DFT results

Crystal	Case	Functional	Remark	Result
CH$_{3}$CH* + O* -> CH$_{2}$CH* + OH* on Ru (10$\bar{1}$1)	-	RPBE//rev-vdW-DF2	not checked against measurements	surface reaction energy ΔE, each adsorbate in its own cell 0.55 eV
clean Mo(110)	reaction FC6H4NH2 → C6H5FN* + H* (by N-H scission), 1.12 nm² cell	RPBE//r2SCAN+rVV10	not checked against measurements	adsorbed-product state energy with respect to the isolated reactants (with annealing of the surface) -1.34 eV